Formula, Space group, System, Functional, Remark, Result
Pt₃Au, Pm3̄m, -, PBE, -, crystal density 20.12 g/cc; average distance from each atom to its closest neighbor 2.836 Å; lattice parameter a 4.011 Å; average distance d_avg from Au to the 12 nearest atoms 2.836 Å; average distance d_avg from Pt to the 12 nearest atoms 2.836 Å
ordered Ge₀.₉Sn₀.₁, R3m, "neutral Ge vacancy (VGe) (site 4 of 9), tin-rich, 30 atoms/cell", r2SCAN, doubtful: it includes the strain energy of another functional's geometry, formation energy E_f 3.01 eV
RhPb₂(101) surface, I4/mcm, 11.0 Å slab, optB88-vdW, -, work function Φ 4.12 eV
RuCu₂Al₆, P3̄m1, "neutral Ru vacancy (VRu), 36-atom host supercell, chemical potentials taken from the elemental phases", PET-OMAD-S (machine-learned potential), -, formation energy E_f 1.24 eV
Ga₄AlN₃P₂, Cm, "Si replacing N (SiN) (next to 3 Al and 1 Ga), 1 out of 9", PET-OMAD-S (machine-learned potential), -, ΔE_sub 3.27 eV
beta-Si3N4, P63/m, "neutral Si vacancy, 28-atom cell, Si-rich", LDA, doubtful: it includes the strain energy of another functional's geometry, formation energy E_f 12.37 eV
ordered SnS₁.₅Se₀.₅, C2/m, "sheet, 2L", r2SCAN+D3(BJ), -, directionally averaged hole effective mass (harmonic mean) 0.381 m₀
Sc₄In₂YGaN₈, Immm, -, PBE, -, energy relative to the composition-weighted average of Sc₂InYN₄ and Sc₂InGaN₄ in their Cmmm forms 13.59 meV per atom
LiHg₃, P6₃/mmc, "neutral interstitial B atom (Bᵢ), (0001)-oriented, in-plane biaxial strain of +1.2%, supercell size 24 atoms", r2SCAN, -, mean density of states in a window of roughly ±0.4 eV centred on E_F 0.290 states/eV per atom
Hf₂GeSiO₈, I4̄, "neutral O vacancy (VO) (next to 1 Si), 24-atom host supercell, chemical potentials taken from the elemental phases", PBE, doubtful: it includes the strain energy of another functional's geometry, formation energy E_f 5.64 eV
PbGe, F4̄3m, -, PET-OMat-S (machine-learned potential), -, volume 33.5 Å³ per atom
YSc₂N₃, -, "(110) film, approx. thickness: 9 Å, orientation: {100} (parent cubic basis)", PBE, -, EA 3.17 eV